Formula  Symmetry  Case  Theory  Remark  a<sub>iso</sub>(⁹¹Zr) [MHz]
m-zirconium oxide  -  silver on the zirconium site (AgZr), charge 0, spin 1/2, about C1 symmetry, nucleus: Zr with 7 O at 2.06 to 2.25 Å, 4.76 Å from the atom with the most spin  HSE06 hybrid DFT  a lower, rearranged state exists; the isotropic part is numerically unsure by about 3 MHz; the isotropic part lacks core polarization  -3.33
hafnium zirconate  Pc, monoclinic  complex of titanium on the hafnium site and lanthanum on the zirconium site (TiHf–LaZr), polar orthorhombic phase, Hf and Zr in alternate (001) planes, charge 0, spin 1/2, about C1 symmetry, nucleus: Zr with 7 O at 2.03 to 2.29 Å, 2.17 Å from the atom with the most spin  r²SCAN on HSE06 geometries  a lower, rearranged state exists; the isotropic part is numerically unsure by about 3 MHz; the isotropic part lacks core polarization; in a test radical the isotropic part was over 25% off the all-electron value  11.1